Computed values

MoOBr2* → MoBr2* + O* on Mo(111); RPBE//rev-vdW-DF2; forward activation barrier from the adsorbed reactant: 0.55 eV